Compound & Space group & Functional & Average volume per atom [A^3/atom] \\
\hline
CuMnP & #62 & r2SCAN & 13.4 \\